DFT results

According to PBEsol+DMFT, Ba₂IrRh₃Ga₁₀ (Cm, No. 8) has a largest lasting moment of a d shell in the paramagnet of 0.039 μB, a largest instantaneous moment of a d shell of 1.140 μB and a mass enhancement of the quasiparticles of 1.024.

At the PBEsol+DMFT level, a (101̄0)-oriented film of MgLaPd₂Ge₂ (about 8 Å thick (on the ordered crystal's own axes), with Ni for the outermost Pd) shows a largest lasting moment of a d shell in the paramagnet of 0.063 μB, a largest instantaneous moment of a d shell of 0.955 μB and a mass enhancement of the quasiparticles of 1.090.